Calculations on interstitial Si in diamond cubic Si (Fd-3m) (charge -1, spin 1/2, about C2v symmetry, nucleus: Si with 4 Si at 2.35 to 2.37 Å, 5.25 Å from the atom with the most spin, mean of 4 alike) with r2SCAN on HSE06 geometries (remark: probably depends on the cell's size; sensitive to the k-mesh; rough, as it's sensitive to the k-mesh; the isotropic part lacks core polarization) yield an isotropic part of the ²⁹Si hyperfine tensor of -4.84 MHz and a ²⁹Si anisotropic hyperfine parameter b (with A∥ = a + 2b) of -1.55 MHz. Calculations on Si hopping between interstitial positions in tantalum metal (Ta) (#229) with RPBE on r2SCAN geometries (remark: the same calculation in r2SCAN missed its lab check) yield a height of the highest saddle point above the substitutional configuration of the diffusing atom of 3.11 eV. Calculations on a Sn substitutional on Sr in cubic strontium titanium oxide with DD-RSH-CAM yield a dNN(Sn–O) at q = +2 of 2.13 Å, an off-center displacement of Sn (charge state +2) of 0.59 Å, a dNN(Sn–O) at q = 0 of 2.23 Å and an off-center displacement of Sn (charge state 0) of 0.48 Å. Calculations on one CO2 molecule in a-SiCN:H (39 at.% H, Si36N22C28H54) (single-cell bottleneck, center-to-nearest-atom distance 2.18 Å in the pristine glass, closest approach 2.37 Å between O and H, evaluated at the transition state) with r2SCAN+rVV10 (remark: the glass is a bond-switching model; for the intact gas, which may also react with the glass; the top is approximate, as no saddle converged) yield a Bader charge q_mol of the molecule of -0.04 e, a max. bond length (molecule) of 1.170 Å, a largest single-atom displacement of the glass network of 0.58 Å and a glass strain energy of 0.11 eV. With transition-state theory on optB88-vdW//r2SCAN+rVV10, we obtain for the reaction O-H* + Ti(NMe2)4 → O-Ti(NMe2)3* + HNMe2 (Ti(NMe2)4 = tetrakis(dimethylamido)titanium) at a full inhibitor layer of bis(dimethylamino)dimethylsilane (bound by SiMe2(NMe2)2 + H* → SiC4H12N* + C2H7N; 2.1 per nm²) on amorphous SiO2 with 4.1 OH per nm² (1.45 nm² cell, gas at 10 Pa) (remark: not checked against measurements; an unconfirmed saddle; one patch of a glass that a learned potential made; the slab has a lower form; with estimated vibrations) a base-10 logarithm of the per-site net rate in s⁻¹ at 150 °C, assuming no competing reactions of 0.3, a base-10 logarithm of the per-site net rate in s⁻¹ at 250 °C, assuming no competing reactions of -0.5 and a base-10 logarithm of the per-site net rate in s⁻¹ at 350 °C, assuming no competing reactions of -1.0. With optB88-vdW//rev-vdW-DF2, we obtain for the reaction MoCl* + H* → Mo* + HCl* on Si-terminated Mo3Si(110) (remark: the same calculation in rev-vdW-DF2 missed its lab check) a transition-state energy relative to the separately adsorbed reactants of 1.78 eV. With HSE06 ΔSCF on r2SCAN+rVV10 geometries, we obtain for a C atom (in C2H5; bonded to 2 H and C, and to Al of the surface) of reacted ZnEt2 (split into C2H5Zn (on O) and C2H5 (on Al)) on clean α-Al2O3(0001) (adsorbate coverage of 0.73 per nm²) (remark: not checked against measurements; other products may be lower) a core-level C 1s binding-energy shift (relative to C bonded to 2 H, C and Zn in gaseous ZnEt2) of -1.68 eV. With r2SCAN with HSE06 band edges, we obtain for interstitial C in ferroelectric LiNbO3 (R3c) (in the growth that favours it most, with chemical potentials relative to the elements of 0 eV for C) (remark: a lower state may be missing; not checked against measurements) a formation energy at the VBM for charge state +2 of -3.29 eV, a formation energy at the VBM for charge state +1 of 1.28 eV and a formation energy at the VBM for charge state 0 of 4.61 eV. With transition-state theory on r2SCAN+rVV10, we obtain for the reaction O-H* + Hf(NMe2)4 → O-Hf(NMe2)3* + HNMe2 (Hf(NMe2)4 = tetrakis(dimethylamido)hafnium) on hydroxylated monoclinic HfO2(-111), with 2.3 terminal OH and 2.3 bridging OH per nm² (1.31 nm² cell, gas at 10 Pa) (remark: this method missed its lab check on sticking probabilities) a base-10 logarithm of the per-site net rate in s⁻¹ at 150 °C, assuming no competing reactions of 4.1, a base-10 logarithm of the per-site net rate in s⁻¹ at 250 °C, assuming no competing reactions of 4.1, a base-10 logarithm of the per-site net rate in s⁻¹ at 350 °C, assuming no competing reactions of 4.0 and a base-10 logarithm of the per-site net rate in s⁻¹ at 450 °C, assuming no competing reactions of 4.0. With HSE06 on r2SCAN geometries, we obtain for an In atom (bonded to 5 O; 3.73 Å from the defect) at an O vacancy (charge +2; the missing O was bonded to 3 In and 1 Ga; nearest metals Ga at 2.2 Å, In at 2.3 Å, In at 2.4 Å, In at 2.5 Å and Zn at 3.2 Å) in amorphous In-Ga-Zn-O (In:Ga:Zn = 3:1:2) (remark: such values missed their lab check, which had only other elements; a learned potential made the glass) a ¹¹⁵In quadrupolar coupling constant C_Q of 231 MHz. Calculations on the reaction RhF6(g) + (CH3)3CNH2(g) → Rh(s) + CH3CCH(g) + HCN(g) + 6 HF(g) with ωB97M-V with measured sublimation enthalpies (remark: this method missed its lab check) yield a ΔH_298K for the reaction of -5.72 eV. With HISS, we obtain for one F atom replacing one O atom in amorphous In-Ga-Zn oxide (In:Ga:Zn atomic ratio 4:2:3) (O site originally coordinated by two Ga at 1.89 and 1.92 Å and two In at 2.29 and 2.30 Å) (remark: a learned potential made the glass; not checked against measurements; one site in one model) a charge-state transition level (−/+) under the CBM of -0.83 eV. Calculations on an O atom (neighbours Ga at 1.93 Å (which has 5 O), Zn at 2.15 Å (4 O), In at 2.23 Å (6 O), In at 2.23 Å (4 O); 2.47 Å from the defect) at an O vacancy (charge +2; the missing O was bonded to 1 In, 1 Ga and 1 Zn; nearest metals Ga at 2.1 Å, Zn at 2.1 Å, In at 2.5 Å, Ga at 3.0 Å and Zn at 3.4 Å) in amorphous-phase InGaZnO4 with LAK with a full core hole on r2SCAN geometries (remark: such values missed their lab check; a learned potential made the glass) yield an O K-edge NEXAFS onset shift referenced to the same atom without the defect of 0.03 eV and an O K-edge absorption centroid shift relative to the same atom without the defect of -0.01 eV. Calculations on a Si atom (bonded to 4 O at 1.60 to 1.64 Å; 3.0 Å into the amorphous SiO2 from the Si0.5Ge0.5/SiO2 interface at the channel's upper face) in a stack of HfO2/SiO2 on strained Si0.5Ge0.5(001) with the in-plane lattice constant of Si with PBEsol ΔSCF on HSE06 geometries (remark: atoms' shifts narrowly missed their lab check; one small model of the interface; the alloy is an ordered stand-in; the frozen core made Si's shifts 12% too large in test molecules; includes this model's interface dipole) yield a Si 2p core-level shift with respect to the mean binding energy in the Si0.5Ge0.5 interior of 3.64 eV, an initial-state component of the silicon 2p chemical shift from the mean peak position inside the Si0.5Ge0.5 of 1.55 eV and a Si 2p binding-energy shift due to final-state effects (reference: average line inside the Si0.5Ge0.5) of 2.09 eV. Calculations on LuAu3 (Pmmn) (r2SCAN structure, axes a < c < b) with PBEsol yield an areal ballistic conductance for transport normal to the (111) plane of 0.532 ×10¹⁵ S/m². Calculations on the aqueous conversion of [Co(C7H6N2)(H2O)5]²⁺ (octahedral, quartet, ligand bound by 1 ring N, protonated at ring N) to [Co(C7H6N2)(H2O)4]²⁺ (trigonal bipyramidal, quartet, ligand bound by 1 ring N, protonated at ring N) (balanced by liquid water; ligand, in any protonation state: benzimidazole) with ωB97M-V/SMD//B3LYP-D4 with no outer waters (remark: not checked against measurements) yield a ΔG⦵ at 25 °C of 19.3 kJ mol⁻¹. With r2SCAN+rVV10, we obtain for vanadium on W's site beside C on S's site in free-standing monolayer 2H-WS2 (remark: not checked against measurements) a formation energy when neutral (from bcc V, graphite, bcc W and α-S) of 3.62 eV. With r2SCAN+rVV10, we obtain for a Pca2_1 Hf0.5Zr0.5O2 (011) slab in vacuum (8 cation layers) (polar axis along c, alternating Hf and Zr planes, clean surfaces labeled by the as-cut polarization) (remark: this method missed its lab check; the film left that phase as it relaxed, and what it became depends on the search) a percent change in the distance between cation planes 1 and 2 with respect to the bulk (counting from the positively polarized surface) of -36.4 %, a percent change in the distance between cation planes 2 and 3 with respect to the bulk (counting from the positively polarized surface) of 39.7 %, a percent change in the distance between cation planes 3 and 4 with respect to the bulk (counting from the positively polarized surface) of -28.5 %, a percent change in the distance between cation planes 4 and 5 with respect to the bulk (counting from the positively polarized surface) of 34.5 %, a percent change in the distance between cation planes 5 and 6 with respect to the bulk (counting from the positively polarized surface) of -28.5 % and a percent change in the distance between cation planes 6 and 7 with respect to the bulk (counting from the positively polarized surface) of 39.6 %. With r2SCAN on HSE06 geometries, we obtain for the complex formed by a substitutional N atom and interstitial H in carbon (C) (#227) (charge +1, spin 1/2, about C3v symmetry, nucleus: C with 4 C at 1.48 to 1.55 Å, 1.48 Å from the atom with the most spin, mean of 3 alike) (remark: in a test radical the isotropic part was over 25% off the all-electron value) an isotropic HFCC for ¹³C of -17.8 MHz and a b(¹³C) (where A∥ = a + 2b) of 2.33 MHz. Calculations on the reaction N-H* + Ru(EtCp)2 → N-Ru(EtCp)* + EtCpH (Ru(EtCp)2 = bis(ethylcyclopentadienyl)ruthenium) at a full inhibitor layer of trichloro(propyl)silane (bound by Si(nPr)Cl3 + H* → SiC3H7Cl2* + HCl; 2.6 per nm²), less one molecule per cell, on amorphous Si3N4 with 4.3 NH2 and 4.3 NH per 100 Å² of surface (lateral cell area 1.16 nm², under 10 Pa of gas) with transition-state theory on optB88-vdW//r2SCAN+rVV10 (remark: not checked against measurements; its edge-sharing tetrahedra may be unusually reactive; one patch of a glass that a learned potential made; the slab has a lower form; with estimated vibrations) yield a base-10 logarithm of the per-site net rate in s⁻¹ at 150 °C, assuming no competing reactions of -32.1, a base-10 logarithm of the per-site net rate in s⁻¹ at 250 °C, assuming no competing reactions of -26.2 and a base-10 logarithm of the per-site net rate in s⁻¹ at 350 °C, assuming no competing reactions of -22.2. With r2SCAN-D4//ωB97X-D3(BJ), we obtain for gaseous Mo(C2H4) (name: (ethylene)molybdenum) (remark: not checked against measurements; a ground state's spin is unsure) an EA_adiab of 0.41 eV and a VDE of the anion of 0.39 eV. Calculations on the complex formed by a B substitutional on Si and a N-on-O antisite in disilicon dinitride oxide (Si2N2O) (#36) (charge +2, atom: B with 3 N at 1.38 to 1.48 Å, part of the defect) with HSE06 ΔSCF on r2SCAN geometries (remark: such values missed their lab check, which had only other elements; the ground state's spin is unsure) yield a B 1s core-level shift with respect to B_Si in the -1 charge state of 1.71 eV. Calculations on an ordered monolayer of the thiol C11H24S (R-SH → RS* + ½ H2, R = undecyl) on bare Cu(111) (5.21 molecules per nm², 2 per cell) with optB88-vdW on rev-vdW-DF2 geometries (remark: this kind of calculation missed its lab check; without the metal adatoms that real thiolates bind; such changes were mostly too negative; noisy by about 0.05 eV) yield a coating-induced work function change of -1.41 eV. Calculations on Sn–O bond cleavage in Sn(OH)3-OSn(OH)3 (a cluster model of SnO2) by F⁻ in aqueous solution (6 additional explicit water molecules, 1 M etchant, pathway in which the metal first binds the incoming group) with ωB97M-V/C-PCM//B3LYP-D4 (remark: this method missed its lab check; rough, as its top isn't a saddle; a lower path may exist; the metal has fewer neighbors than in many solids, so may react far more easily than its film; the metal may hold too few waters; ωB97M-V's barriers on metals are below measured ones; forms with a further bridge, which can be much lower, were left out) yield a Gibbs free energy of activation ΔG‡ at 25 °C for the greatest climb from the reactants or any previously reached minimum of 92.5 kJ mol⁻¹ and a log10 of the reaction rate per bond in 1/s from the Eyring equation at 25 °C with 1 M etchant of -3.4.